Within LDA, Y₂ScPt₆Pd₃ [C2/m, No. 12] (remark: doubtful: it includes the strain energy of another functional's geometry) is found to have an enthalpy of formation of -0.97 eV atom⁻¹. Within PBEsol, TaRu₂Ag [I4̄m2, No. 119] is found to have a volume of 14.9 Å^3/atom.